DFT results

We ran r²SCAN on CdVN2 (space group R-3m) and found that its average DOS within approximately ±0.2 eV of the Fermi level is 0.249 states/eV per atom, its ⟨v<sub>F</sub>⟩ is 2.227 10⁵ m/s, its spin polarization P close to the Fermi level is 99.73 % and its maximum local spin moment is 1.051 μ_B.